Computed values

[BEEF-vdW] Mn2Mo3Pt2Ni3 (P4/mmm), -1% biaxial strain in the (110) plane: total magnetic moment per atom = 0.78 μ_B/atom